Computed values

4H-SiC [P6_3mc], As-B pair (As_Si–B_C), 4H polytype, charge +1, spin 1/2, on the quasi-cubic site of C and the quasi-cubic site of Si, about C1 symmetry, nucleus: Si with 4 C at 1.88 to 1.91 Å, 4.77 Å from the atom with the most spin | PBEsol on HSE06 geometries (remark: probably depends on the cell's size; rough, as it's sensitive to the k-mesh; the isotropic part lacks core polarization) | ²⁹Si Fermi contact term 4.93 MHz | b(²⁹Si) (A∥ = a + 2b) -2.65 MHz